Simulation summary

compound, symmetry, case, method, remark, result
Sc2Ag6As4O15N, Cm, -, DFT (PBEsol), "doubtful: the moment doesn't fit the electron count, so bands are partly filled on this k-mesh", largest spin moment on one atom 0.225 μB
SnSi15, Cm, "neutral Si vacancy (site 11 of 15), 48-atom cell", DFT (PBEsol), -, largest spin moment on one atom 0.000 μB
Ba2MnAs2O8, P-1, -, vdW-DF-cx, -, largest spin moment on one atom 4.509 μB
(010) Mn2ZrWO8 surface, Cmmm, 10.5 Å thick layer, HSE06 hybrid DFT, not the ground state, largest spin moment on one atom 3.536 μB
Rb2KMnF6, I4/m, -, r²SCAN+rVV10, -, largest spin moment on one atom 3.427 μB
Li3NpO4, Fmmm, -, PBEsol+SOC, "doubtful: the moment doesn't fit the electron count, so bands are partly filled on this k-mesh", "largest spin moment on one atom 1.806 μB; largest orbital moment on one atom, in size 1.493 μB"
(100) Rb2VCl3F surface, Immm, 10.5 Å thick layer, HISS, not the ground state, largest spin moment on one atom 2.438 μB
(110) NiBiO4 surface, I41md, 9.5 Å thick layer, HISS, -, largest spin moment on one atom 1.045 μB
KLiRhF6, P312, -, r2SCAN meta-GGA, -, largest spin moment on one atom 0.657 μB
(001) CoSeS surface, P213, 5.6 Å thick layer, vdW-DF-cx, -, largest spin moment on one atom 0.937 μB
MgPSe3, -, "silicon-for-phosphorus substitution (Si_P) in a sheet, 12.5% Si substitution", r²SCAN+D4, -, largest spin moment on one atom 0.078 μB
Sc5RhIn4, P4/mmm, -, MGGAC, -, largest spin moment on one atom 0.001 μB
HNiOCl, R3m, -, PBEsol+U, -, largest spin moment on one atom 1.714 μB
NiRe2O8, P-3m1, -, rMS-RPBEl, -, largest spin moment on one atom 1.677 μB
CmCl3, P63/m, -, DD-r²SCANH, -, largest spin moment on one atom 6.590 μB
Mg2MnSe3, Imm2, "(100) surface, 6.3 Å film", r2SCAN meta-GGA, not the ground state, largest spin moment on one atom 4.422 μB